Calculated properties

compound  space group  system  functional  remark  electron work function [eV]
V2Pd3  I4/mmm  (110) surface, 3.8 Å film  DFT-r2SCAN  -  4.47
CoMn$_2$Ni  I$\bar{4}$m2  (100) facet, thickness t = 7.0 Å  DFT-r2SCAN  doubtful  3.99
PtAu4Ag  Cmc21  (110) surface, 8.4 Å film  r2SCAN+SOC  -  5.04
Au$_3$NiPd$_2$Sn$_6$  C2/m  (100) facet, thickness t = 10.8 Å  DFT-r2SCAN  -  4.33
Sb2S3  -  neutral S-on-Sb antisite (site 2 of 2) in a sheet, 30-atom cell  SOGGA  doubtful  4.39
Hf2CN  P4/nmm  (110) surface, 9.1 Å film  r2SCAN+SOC  doubtful  2.76
AuBi$_6$Pd  R$\bar{3}$  (11$\bar{2}$0) facet, thickness t = 7.0 Å  DFT-r2SCAN  -  4.15
CaCo$_2$NSi$_2$  I4/mmm  (100) facet, thickness t = 5.5 Å  r2SCAN+rVV10  -  4.30
InSc$_3$Zn$_2$  P4/mmm  (101) facet, thickness t = 9.5 Å  r2SCAN+SOC  -  3.64
IrCo  Pnma  (001) surface, 10.3 Å film  r2SCAN+rVV10  -  4.98
CNO$_2$Sc$_4$  I4/mmm  (100) facet, thickness t = 9.0 Å  MS1  -  2.14
LaScP2  -  (11-20) film, about 12 Å thick (on the ordered crystal's own axes)  vdW-DF3-opt1  -  3.82